MEAM (force field) gives AlNi5 [C2/m] an energy of mixing from Al and Ni in the Fm-3m structure of -223.5 meV/atom.
vdW-DF-C09 predicts that AlNi [C2/m, monoclinic] (remark: doubtful: it includes the strain energy of another functional's geometry) has an energy of mixing from Al and Ni in the Fm-3m structure of -456.6 meV/atom.